Calculated properties

amorphous SiO$_2$ with 4.1 OH/nm², TiCl4 adsorbed on a full inhibitor layer of bis(dimethylamino)dimethylsilane (bound by SiMe2(NMe2)2 + H* → SiC4H12N* + C2H7N; 2.1 per nm²), 1.45 nm² cell by optB88-vdW//r2SCAN+rVV10 (remark: not checked against measurements; one patch of a glass that a learned potential made; the slab has a lower form) => molecular ΔE$_{ads}$ (negative for binding) -0.64 eV
amorphous Si$_3$N$_4$, surface groups: 4.3 NH$_2$/nm² + 4.3 NH/nm², RuO4 adsorbed on a full inhibitor layer of acetic acid (bound by AcOH + NH2* → C2H3O2* + NH3; 4.3 per nm²), 1.16 nm² cell by HSE06-D3(BJ)//r2SCAN+rVV10 (remark: not checked against measurements; one patch of a glass that a learned potential made; the slab has a lower form) => molecular ΔE$_{ads}$ (negative for binding) -0.65 eV
bare (0001) face of ruthenium, trichloro(cyclopentadienyl)hafnium adsorbed on a full inhibitor layer of bis(dimethylamino)dimethylsilane (bound by SiMe2(NMe2)2 → SiC6H17N2* + ½ H2; 1.9 per nm²), 1.57 nm² cell by optB88-vdW//r2SCAN+rVV10 (remark: not checked against measurements) => molecular ΔE$_{ads}$ (negative for binding) -0.74 eV
bare (110) face of tungsten, bis(ethylbenzene)molybdenum adsorbed on a full inhibitor layer of butylphosphonic acid (bound by BuPO3H2 → PC4H10O3* + ½ H2; 5.4 per nm²), less one molecule per cell,, 1.48 nm² cell by rev-vdW-DF2//r2SCAN+rVV10 (remark: not checked against measurements; the reference layer relaxed to a lower form) => molecular ΔE$_{ads}$ (negative for binding) -0.52 eV
pristine amorphous Al$_2$O$_3$, HfCl4 adsorbed, 1.11 nm² cell by HSE06-D3(BJ)//r2SCAN+rVV10 (remark: not checked against measurements; one patch of a glass that a learned potential made) => molecular ΔE$_{ads}$ (negative for binding) -3.25 eV